MACE-MPA-0 (machine-learned potential) gives the Nb-Ni compound Nb8Ni (space group I4/mmm) an isotropic shear modulus μ (Hill approximation) of 33.87 GPa, a VRH-averaged elastic modulus E of 95.74 GPa, a c11 of 258.3 GPa, a c12 of 152.6 GPa, a c13 of 145.1 GPa and a c33 of 258.9 GPa.
SevenNet-0 (machine-learned potential) gives the Nb-Co-Al compound NbCo2Al3 (space group P4/mmm) an isotropic shear modulus μ (Hill approximation) of 44.64 GPa, a VRH-averaged elastic modulus E of 124.5 GPa, a c11 of 230.7 GPa, a c12 of 187.9 GPa, a c13 of 176.1 GPa and a c33 of 235.0 GPa.